{"compound": "PbZrBr6", "space_group": "P312", "system": "sheet, 1 layer", "method": "DFT-LDA", "VBM depth below vacuum [eV]": 7.2}
{"compound": "Ti₃Pt₂NiGe₃ (titanium platinum nickel germanide)", "space_group": "I4̄m2, tetragonal", "method": "MACE-MPA-0 (machine-learned potential)", "softest optical mode frequency at q = 0 (negative if unstable) [cm⁻¹]": 81.18}
{"compound": "elemental ruthenium (Ru)", "system": "Co(Ru) defect, 4.17% Co", "method": "GGA-PBE", "remark": "doubtful: the k-mesh, or the interpolation on it, may be too coarse", "density of electronic states g(E) within roughly 0.4 eV on either side of the Fermi level [states/eV per atom]": 0.876}
{"compound": "SnGeN₂ (010)", "space_group": "Ima2, orthorhombic", "system": "11.7 Å film", "method": "PBE0@PBE", "calculated bandgap [eV]": 1.9}
{"compound": "NaH", "space_group": "Fm-3m", "method": "GGA-PBE", "average ε_∞": 3.116}
{"compound": "SnMg₂SiO₆", "space_group": "R3, rhombohedral", "method": "rigid-ion Morse (force field)", "polycrystalline shear modulus in the Voigt-Reuss-Hill approximation [GPa]": 74.29, "Young's modulus E in the Hill approximation [GPa]": 193.5, "ω_max(Γ) of the simulation cell [cm⁻¹]": 830.1, "ν_H": 0.302, "v_L (polycrystal) [km/s]": 7.477, "transverse acoustic velocity v_T in polycrystalline form [km/s]": 3.980}
{"compound": "Co-Au-Al compound CoAuAl₃", "space_group": "P3m1, trigonal", "system": "(112̄0) surface plane, 4.1 Å film", "method": "GGA-PBE", "density of electronic states g(E) within roughly 0.2 eV on either side of the Fermi level [states/eV per atom]": 0.643}
{"compound": "Cu3Au-type Ni₃Pt (111)", "system": "8.3 Å film", "method": "GGA-PBEsol", "density of electronic states g(E) within roughly 0.2 eV on either side of the Fermi level [states/eV per atom]": 1.661, "spin polarization around the Fermi energy [%]": -68.51, "maximum atom-resolved spin moment [μ_B]": 0.736}
{"compound": "L12 AlZr₃", "method": "WC", "density of electronic states g(E) within roughly 0.2 eV on either side of the Fermi level [states/eV per atom]": 0.754}
{"compound": "CoFe", "space_group": "R-3m", "system": "(10-10) surface, 5.7 Å film", "method": "GGA-PBEsol", "magnetic moment per atom [μB/atom]": 2.2}
{"compound": "InGaP₂ (indium gallium phosphide)", "space_group": "P3m1, trigonal", "system": "(112̄0) surface plane, 8.0 Å film", "method": "DFT-LDA", "remark": "doubtful: it includes the strain energy of another functional's geometry", "surface energy [J m-2]": 0.8}
{"compound": "Y-Fe compound Y₃Fe₂", "space_group": "P6₃/m, hexagonal", "method": "GGA-PBE", "magnetic moment per atom [μB/atom]": 0.1}
{"compound": "aluminium orthophosphate (AlPO₄)", "space_group": "I4̄, tetragonal", "system": "(100) surface plane, 5.1 Å film", "method": "GGA-PBEsol", "VBM depth below vacuum [eV]": 8.5}
{"compound": "TiO2(B)", "space_group": "C2/m", "system": "(110) surface, 10.7 Å film", "method": "PET-OMat-S+D3(BJ) (machine-learned potential)", "surface energy [J m-2]": 0.9, "experiment": "TiO2 (rutile, P42/mnm): mean surface energy = 2.2 J/m² (anhydrous surface)"}
{"compound": "Ta-W compound Ta₇W", "space_group": "Im3̄m, cubic", "system": "Ta(W)⁰ defect, 32-atom cell, Ta-rich", "method": "GGA-PBEsol", "remark": "doubtful: it includes the strain energy of another functional's geometry", "energy of formation [eV]": 0.0}
{"compound": "Ga3Al3P5As", "space_group": "Pmm2", "system": "Sn substituting for P (site 1 of 3), 1 in 10", "method": "HSE06+D3(BJ)", "calculated largest gap near E_F [eV]": 0.486, "calculated energy gap between occupied and unoccupied states [eV]": 0.000}